Calculated properties

When intermetallic YRhGa (Pnma, #62) is calculated with DFT-r2SCAN, the a-axis resistivity at 300 K is 44 micro-ohm cm, the ρ (I ∥ b) at 300 K is 29 micro-ohm cm and the resistivity parallel to c at 300 K is 180 micro-ohm cm.